Computed values

half-Heusler MgCuBi, (110) facet, outermost layer MgCuBi, subsurface MgCuBi by r2SCAN meta-GGA -> outer atoms move out from slab middle (Mg) -0.15 Å, outer atoms move out from slab middle (Cu) -0.15 Å, outer atoms move out from slab middle (Bi) 0.17 Å
intermetallic Ca₃Ag₃Al (C2/m), (100) facet, outermost layer Ca, subsurface Ag by r2SCAN meta-GGA -> tensile surface stress averaged over directions -0.1 N/m